RbCo₂As₂ (I4/mmm, no. 139) (at the lattice parameters of CsCo₂As₂) was studied in AM05, where its density of states within about 0.2 eV of the Fermi level equals 0.575 states/eV per atom.
rutile-type IrO₂ was studied in WC, where its density of states within about 0.2 eV of the Fermi level equals 0.477 states/eV per atom.
Within LDA, CrTiCN (P4/mmm, no. 123) (remark: not the ground state) is found to have a density of states within about 0.2 eV of the Fermi level of 0.775 states/eV per atom, a mean Fermi velocity of 3.059 10⁵ m/s, a spin polarisation near the Fermi level of 44.25 % and a largest spin moment on one atom of 1.460 μB.
InFeO₃ (R3c, no. 161) (spin polarization neglected) was studied in WC, where its density of states within about 0.2 eV of the Fermi level equals 1.178 states/eV per atom.
MgCdGe (I-4m2) was studied in GGA-PBE, where its density of states within about 0.2 eV of the Fermi level equals 0.461 states/eV per atom and its mean Fermi velocity equals 8.500 10⁵ m/s.
Within GGA-PBE, Ti₂Zn₃Sb₄ (P-43m, no. 215) (under 1 GPa pressure) is found to have a density of states within about 0.2 eV of the Fermi level of 0.496 states/eV per atom, a spin polarisation near the Fermi level of 78.54 % and a largest spin moment on one atom of 1.095 μB.
Within r²SCAN, TaNbC2 (R-3m) is found to have a density of states within about 0.2 eV of the Fermi level of 0.326 states/eV per atom and a mean Fermi velocity of 7.830 10⁵ m/s.
Within LDA, K₂CoPdF₆ (P4/mmm, no. 123) (remark: doubtful: a missing or small moment may come from starting with too little spin, or none) is found to have a density of states within about 0.2 eV of the Fermi level of 0.723 states/eV per atom and a spin polarisation near the Fermi level of -74.04 %.
Within SCAN, TaSnS₄ (Cmmm, no. 65) (under 3 GPa pressure) is found to have a density of states within about 0.2 eV of the Fermi level of 0.246 states/eV per atom.
PtTe (R-3m, no. 166) ((0001) biaxial strain, ε = +1%) was studied in LDA, where its density of states within about 0.2 eV of the Fermi level equals 0.496 states/eV per atom and its mean Fermi velocity equals 7.917 10⁵ m/s.
ordered W₀.₅Mo₀.₅N (P3m1, no. 156) (+2.25% [0001] uniaxial strain) was studied in r²SCAN, where its density of states within about 0.2 eV of the Fermi level equals 0.650 states/eV per atom, its energy relative to the unstrained cell equals 8.547 meV/atom and its uniaxial stress, positive in tension equals 10.62 GPa.
CuAu-I-type NiMn was studied in GGA-PBE, where its density of states within about 0.2 eV of the Fermi level equals 0.692 states/eV per atom, its mean Fermi velocity equals 3.624 10⁵ m/s, its spin polarisation near the Fermi level equals -58.63 % and its largest spin moment on one atom equals 3.534 μB.
Ag3Sb (Pmm2) was studied in GGA-PBEsol, where its density of states within about 0.2 eV of the Fermi level equals 0.275 states/eV per atom and its mean Fermi velocity equals 9.295 10⁵ m/s.
Ti3Co3Si2Ge (P-6) (+1% biaxial strain in the (0001) plane) was studied in GGA-PBEsol, where its density of states within about 0.2 eV of the Fermi level equals 0.844 states/eV per atom, its spin polarisation near the Fermi level equals 4.55 %, its largest spin moment on one atom equals 0.158 μB, its energy relative to the unstrained cell equals 2.154 meV/atom and its mean in-plane stress, positive in tension equals 2.545 GPa.
Within GGA-PBE, TaVCN (R3m, no. 160) is found to have a density of states within about 0.2 eV of the Fermi level of 0.434 states/eV per atom and a mean Fermi velocity of 4.625 10⁵ m/s.
Within GGA-PBEsol, Pt₂NiGe₂ (Amm2, no. 38) (under 5 GPa pressure) is found to have a density of states within about 0.2 eV of the Fermi level of 0.406 states/eV per atom.